## Ge2SnSSe2 in No. 5, C2 order with 50% unlike pairs
r²SCAN results
E − E(Imm2 ordering): -1.660 meV/atom

## InGa5P2Sb4 in No. 156, +0.75% biaxial strain in the (0001) plane
PBEsol results
E_strained − E_unstrained: 1.009 meV/atom
mean biaxial stress (tension positive): 0.900 GPa

## SnGe2SeTe2 in No. 71
PBEsol results
computed band gap E_g: 0.00 eV

## CsGeBiI6 in No. 162
PBEsol results
E_form: -0.81 eV atom⁻¹